Computed values

1. GaRhNiZr [I-4m2, No. 119]: r2SCAN L* 80, CIELAB a* -4, CIELAB yellow-blue coordinate b* 4, C* 5
2. CsCuHgSe2 [Cmme]: r2SCAN+rVV10 hull distance 54 meV atom⁻¹, E_coh 2.83 eV per atom, density 6.32 g/cc, formation energy E_f calculated with spin–orbit coupling (SOC) -0.626 eV per atom
3. Eu2H3I [P-3m1, No. 164]: r2SCAN shifted to the HSE06 gap RI at 589 nm (polarization ⊥ c) 2.83, n_c(589 nm) 2.72
4. C15H16N2O2 [P21, No. 4]: r2SCAN+rVV10 heat of formation -0.12 eV per atom